| formula | system | theory | remark | result |
|---|---|---|---|---|
| aqueous cleavage of the Ti-N bond of Ti(OOH)(OH)2-NHTi(OH)3 (a cluster model of titanium nitride in peroxide) by HF2⁻ | 3 further explicit waters, etchant at 1 mol/L, a path on which the metal first binds the new group | ωB97M-V/C-PCM//B3LYP-D4 | this method missed its lab check; includes the metal's uptake of water; the metal may hold too few waters; forms with a further bridge, which can be much lower, were left out | Gibbs free energy of the reactant complex relative to the separated reactants at 25 °C -17.7 kJ/mol; ΔG of TS1 for Ti-F bond formation at 25 °C with respect to the separate reactants -14.4 kJ/mol; ΔG(INT) relative to isolated reactants (bond unbroken, new metal-bound group other than H₂O, T = 25 °C) -55.0 kJ/mol; ΔG(separated reactants → product complex) at 25 °C -123.9 kJ/mol |
| the aqueous cleavage of the Si-N bond of Si(NHSiH3)2F-NHSiH3 (a cluster model of silicon nitride) by acetic acid | 3 further explicit waters, etchant at 1 mol/L, associative path | ωB97M-V/SMD//B3LYP-D4 | this method missed its lab check | Gibbs free energy of the reactant complex relative to the separated reactants at 25 °C 26.7 kJ/mol; ΔG of TS1 for Si-O bond formation at 25 °C with respect to the separate reactants 54.3 kJ/mol; relative Gibbs energy of the intermediate adduct (25 °C, separated reactants taken as zero) 25.1 kJ/mol; Gibbs free energy of TS2 (Si–N bond cleavage) relative to the separated reactants at 25 °C 39.9 kJ/mol; ΔG(separated reactants → product complex) at 25 °C -7.3 kJ/mol |
| Ge-H bond of GeH3-H oxidized by aqueous H2O2 in the presence of F⁻ | 3 further explicit waters, etchant at 1 mol/L, its parts already together, one-step oxidation | ωB97M-V/SMD//B3LYP-D4 | this method missed its lab check | Gibbs free energy of the reactant complex relative to the separated reactants at 25 °C 19.3 kJ/mol; ΔG(separated reactants → product complex) at 25 °C -337.2 kJ/mol |
| Si-Ge bond oxidation in an aqueous medium with H2SO5 as the oxidizing agent (SiGe represented by a Si(GeH3)2(OH)-GeH3 cluster) | 3 further explicit waters, etchant at 1 mol/L, its parts already together, multistep oxidation | PBE0-D3(BJ)/SMD//B3LYP-D4 | this method missed its lab check | Gibbs free energy of the reactant complex relative to the separated reactants at 25 °C 12.3 kJ/mol; relative Gibbs energy of the intermediate adduct (25 °C, separated reactants taken as zero) 81.1 kJ/mol; G(TS2) − G(separated reactants), Ge–O forms, Si–Ge breaks, O–O breaks, 2 H transfers, 25 °C 71.3 kJ/mol; ΔG(separated reactants → product complex) at 25 °C -425.7 kJ/mol |
| aqueous acid attack by H3O⁺ on cluster-modeled SiO2 (Si(OH)2F-OSi(OH)3) with hydrolytic Si-O bond rupture | no further explicit waters, etchant at 1 mol/L, associative path | r2SCAN-D4/SMD//B3LYP-D4 | this method missed its lab check; with so few waters the separated reactants lie too high, so the etchant seems too reactive | Gibbs free energy of the reactant complex relative to the separated reactants at 25 °C -13.6 kJ/mol; first transition-state free energy with respect to infinitely separated reactants (silicon–oxygen bond formation and hydrogen transfer, 25 °C) 85.9 kJ/mol; relative Gibbs energy of the intermediate adduct (25 °C, separated reactants taken as zero) 56.8 kJ/mol; Gibbs free energy ΔG at 25 °C of the second transition state, in which the Si–O bond breaks and H is transferred, referenced to infinitely separated reactants 69.7 kJ/mol; ΔG(separated reactants → product complex) at 25 °C 35.0 kJ/mol |
| Al-N bond oxidation in an aqueous medium with Br2 as the oxidizing agent (AlN represented by an Al(OH)2(H2O)-NH2 cluster) | 3 further explicit waters, etchant at 1 mol/L, multistep oxidation | r2SCAN-D4/SMD//B3LYP-D4 | this method missed its lab check; includes the metal's uptake of water; the metal may hold too few waters | Gibbs free energy of the reactant complex relative to the separated reactants at 25 °C 12.7 kJ/mol; ΔG of TS1 for N-Br bond formation at 25 °C with respect to the separate reactants 93.7 kJ/mol; ΔG_rel of the first intermediate vs. separated reactants, bond still intact, metal without any new group except water, 25 °C 9.0 kJ/mol; ΔG_INT2 vs. infinitely separated reactants, intact bond and no new non-aqua ligand at the metal after oxidant scission, 25 °C 9.3 kJ/mol; ΔG(separated reactants → product complex) at 25 °C 3.4 kJ/mol |
| aqueous-phase scission of the titanium–oxygen bond in Ti(OH)2F-OTi(OH)3 (a molecular model for TiO2) by H3PO4 | 3 further explicit waters, etchant at 1 mol/L, a path on which the metal first binds the new group | LC-ωPBE-D3(BJ)/SMD//B3LYP-D4 | this method missed its lab check; includes the metal's uptake of water; the metal may hold too few waters; forms with a further bridge, which can be much lower, were left out | Gibbs free energy of the reactant complex relative to the separated reactants at 25 °C -28.1 kJ/mol; ΔG of TS1 for Ti-O bond formation at 25 °C with respect to the separate reactants -6.4 kJ/mol; free energy of intermediate 1 (bond not yet cleaved, new ligand other than water bound to the metal) at 25 °C with respect to the separated reactants -49.9 kJ/mol; free energy at 25 °C of the second activated complex (2 hydrogen transfers) relative to the sum of the individual reactant free energies -17.7 kJ/mol; relative Gibbs energy ΔG of INT2 (bond uncleaved, incoming non-water group bound to the metal, 25 °C, separated reactants as zero) -38.0 kJ/mol; ΔG(separated reactants → product complex) at 25 °C -16.8 kJ/mol |
| aqueous-phase scission of the silicon–oxygen bond in Si(OH)2F-OSi(OH)3 (a molecular model for SiO2) by HF | no further explicit waters, etchant at 1 mol/L, associative path | ωB97M-V/C-PCM//B3LYP-D4 | this method missed its lab check | Gibbs free energy of the reactant complex relative to the separated reactants at 25 °C 3.9 kJ/mol; first transition-state free energy with respect to infinitely separated reactants (silicon–fluorine bond formation and hydrogen transfer, 25 °C) 99.2 kJ/mol; relative Gibbs energy of the intermediate adduct (25 °C, separated reactants taken as zero) 2.0 kJ/mol; Gibbs free energy ΔG at 25 °C of the second transition state, in which the Si–O bond breaks and H is transferred, referenced to infinitely separated reactants 96.3 kJ/mol; ΔG(separated reactants → product complex) at 25 °C -6.1 kJ/mol |
| aqueous cleavage of the Sn-O bond of Sn(OH)3-OZn(OH)(H2O)2 (a cluster model of an oxide of In, Ga, Zn or Sn, such as IGZO or ITO) by H2O2 (keeping its O-O bond) | 3 further explicit waters, etchant at 1 mol/L, a path on which the metal first binds the new group | r2SCAN-D4/SMD//B3LYP-D4 | this method missed its lab check; includes the metal's uptake of water; the metal may hold too few waters; forms with a further bridge, which can be much lower, were left out | Gibbs free energy of the reactant complex relative to the separated reactants at 25 °C -115.7 kJ/mol; ΔG of TS1 for Sn-O bond formation at 25 °C with respect to the separate reactants -71.0 kJ/mol; free energy of intermediate 1 (bond not yet cleaved, new ligand other than water bound to the metal) at 25 °C with respect to the separated reactants -102.0 kJ/mol; free energy at 25 °C of the second activated complex (2 hydrogen transfers) relative to the sum of the individual reactant free energies -91.9 kJ/mol; relative Gibbs energy ΔG of INT2 (bond uncleaved, incoming non-water group bound to the metal, 25 °C, separated reactants as zero) -117.0 kJ/mol; relative Gibbs energy of TS3 (Sn-O scission, 25 °C, separated reactants = 0) -68.4 kJ/mol |
| the aqueous cleavage of the Si-O bond of Si(OSiH3)2(OH)-OH (a cluster model of SiO2) by acid hydrolysis with H3O⁺ | 3 further explicit waters, etchant at 1 mol/L, associative path | r2SCAN-D4/SMD//B3LYP-D4 | this method missed its lab check; probably too high, as the hydronium must stay beside the bond | Gibbs free energy of the reactant complex relative to the separated reactants at 25 °C 29.8 kJ/mol; ΔG of TS1 for Si-O bond formation at 25 °C with respect to the separate reactants 73.1 kJ/mol; relative Gibbs energy of the intermediate adduct (25 °C, separated reactants taken as zero) 66.6 kJ/mol; Gibbs free energy of TS2 (Si–O bond cleavage) relative to the separated reactants at 25 °C 70.8 kJ/mol; ΔG(separated reactants → product complex) at 25 °C 30.5 kJ/mol |
| the aqueous cleavage of the Si-O bond of Si(OH)3-OAs(OH)2 (a cluster model of arsenic-doped oxide) by HF with HCl | 3 further explicit waters, etchant at 1 mol/L, its parts already together, associative path | PBE0-D3(BJ)/SMD//B3LYP-D4 | this method missed its lab check | Gibbs free energy of the reactant complex relative to the separated reactants at 25 °C 3.3 kJ/mol; first transition-state free energy with respect to infinitely separated reactants (silicon–fluorine bond formation and hydrogen transfer, 25 °C) 45.3 kJ/mol; relative free energy ΔG of the adduct IM1 at 25 °C (separated reactants taken as zero) 19.7 kJ/mol; relative free energy at 25 °C of the adduct formed as the second intermediate, with the sum of the isolated reactants set to zero 37.6 kJ/mol; free energy of adduct intermediate IM3 with respect to the isolated reactants at 25 °C 16.1 kJ/mol; ΔG(isolated reactants → Si–O cleavage TS4) at 25 °C 28.8 kJ/mol |
| aqueous reaction of HF with WO2(OH)-NHWO2OH (a model cluster for the oxidised surface of tungsten nitride) that breaks the W–N bond | 3 further explicit waters, etchant at 1 mol/L, a path on which the metal first binds the new group | r2SCAN-D4/SMD//B3LYP-D4 | this method missed its lab check; includes the metal's uptake of water; the metal may hold too few waters; forms with a further bridge, which can be much lower, were left out | Gibbs free energy of the reactant complex relative to the separated reactants at 25 °C -36.5 kJ/mol; ΔG of TS1 for W-F bond formation at 25 °C with respect to the separate reactants -26.5 kJ/mol; ΔG(INT) relative to isolated reactants (bond unbroken, new metal-bound group other than H₂O, T = 25 °C) -33.8 kJ/mol; ΔG(separated reactants → product complex) at 25 °C -124.2 kJ/mol |